Calculated properties

* TaMoS2Se2 in P2/m: DFT-r2SCAN electronic density of states near the Fermi level (within about 0.4 eV) 0.472 states/eV per atom
* K2TlBr3 in Immm, (001) slab, 20.9 Å film: DFT-HSE06 average nearest-neighbour interatomic distance 3.284 Å, slab thickness d between the centres of the outermost atoms 18.97 Å, smallest interatomic separation 3.200 Å
* Zn15In in P-6m2, Sn dopant on a Zn site (site 3 of 5), 1 in 45: DFT-r2SCAN electronic density of states near the Fermi level (within about 0.4 eV) 0.208 states/eV per atom
* LiBa2RuO6 in Fm-3m, (110) surface, 5.6 Å film: r2SCAN+D3(BJ)-ATM CBM depth below vacuum 4.8 eV
* Ag2Cr2TiSe6 in P-31m, (10-11) slab, 8.3 Å film: DFT-HSE06 net spin moment 0.5 Bohr magnetons per atom
* La2Zn2In in P4/mbm: DFT-r2SCAN formation enthalpy -0.5 eV per atom
* AgTl2CrCl6 in C2/m, (010) slab, 13.8 Å film: HISS CBM depth below vacuum 4.6 eV
* ZrPtSe2Te2 in P-3m1: r2SCAN+SOC electronic density of states near the Fermi level (within about 0.4 eV) 0.292 states/eV per atom
* BaNiF6 (barium hexafluoronickelate(IV)) in R-3m, (11-20) slab, 7.3 Å film: r2SCAN+rVV10 ionization potential 9.1 eV
* ZrAuAl2 in P4/mmm, Zn substituting for Al, 1 in 16: r2SCAN+SOC energy of substitution 0.4 eV
* HfPdGe in P63mc, neutral Hf vacancy, 36-atom cell: DFT-r2SCAN avg. 1NN radial relaxation around the defect (+ outward, − inward) -0.037 Å, maximum host-atom displacement Δr_max 0.188 Å
* HMnCl3 in P-1: TASK (remark: not the ground state) largest on-site spin moment 4.627 μ_B
* WMo3Se4Te4 in Pmm2, neutral Se vacancy (next to 2 Mo and 1 W), 24-atom cell: DD-RSH-CAM computed maximum gap around the Fermi energy 0.616 eV, computed highest occupied to lowest unoccupied eigenvalue gap 0.616 eV
* MgScZr2, (110) slab, about 9 Å thick, with Li for the outermost Mg: DFT-PBEsol electronic density of states near the Fermi level (within about 0.2 eV) 1.470 states/eV per atom
* YRuGa5 in P4/mmm, Co dopant on a Ru site, 1 in 4: optB88-vdW electronic density of states near the Fermi level (within about 0.4 eV) 0.326 states/eV per atom
* YIn6 in P4/nbm, (101) slab, 7.7 Å film: DFT (LDA) (remark: doubtful: it includes the strain energy of another functional's geometry) surface formation energy 0.7 J/m^2